DFT results

## ferroelectric SrBi2Ta2O9, manganese-on-strontium substitution (Mn_Sr)
DFT (r2SCAN) results
Bader charge of the Mn atom (defect charge +4): 2.05 e
Bader charge of the Mn atom (defect charge +3): 1.99 e
Bader charge of the Mn atom (defect charge +2): 1.93 e
Bader charge of the Mn atom (defect charge +1): 1.77 e
Bader charge of the Mn atom (defect charge 0): 1.53 e